DFT (r2SCAN) gives Ga3Ba3Si(101) surface (Imm2, No. 44) (terminated by Ga over Ba, Ga, Ba and Ga) a WF of 3.3 eV.